Computed values

r2SCAN+rVV10 predicts that monoclinic ordered Rb0.75Li0.25Br in C2/m has a shear modulus G of 7 GPa and an elastic modulus of 18 GPa. hybrid DFT (HSE06) predicts that hexagonal AcP in P6_3/mmc has a calculated band gap E_g of 0.63 eV. r2SCAN+rVV10 gives trigonal Na4Ca2N in P-3m1 a formation energy of -0.39 eV per atom. r2SCAN+U gives SrCuPt2O6 in Cmmm a net magnetic moment μ of 0.00 μB/atom. hybrid DFT (HSE06) gives triclinic Ru5Os4Ga3Al3Si9 in P-1 a calculated smallest valence-to-conduction band separation at the same k-point of 0.78 eV. DFT (r2SCAN) gives the (102) surface of Sr2TeF2 in I4/mmm a surface energy of 0.56 J m-2. hybrid DFT (HSE06) predicts that orthorhombic Cs2Tl2PtSn2Te9 in Fmmm has a calculated band gap E_g of 0.65 eV. DD-RSH-CAM with spin-orbit coupling gives tetragonal Ba7Cd2Zn4Hf4O21 in I-4m2 a calculated band gap E_g of 5.49 eV. DFT (r2SCAN) predicts that trigonal KBa2CrNbReO9 in P3m1 has a site magnetic moment (max.) of 2.28 μ_B, a saturation magnetization of 0.06 T, a modulus of the electron spin polarization P(E_F) of 100 % and an energy gain of the FM state over the most stable alternative spin configuration of 26 meV per magnetic atom. DFT (r2SCAN) gives orthorhombic ScPdZn in Cmcm a net magnetic moment μ of 0.00 μB/atom. r2SCAN+rVV10 gives InSn4Sb7 in P21/m a net magnetic moment μ of 0.00 μB/atom. DFT (r2SCAN) gives triclinic CdIn3AsSe4 in P1 an optical permittivity ε_opt of 7.53.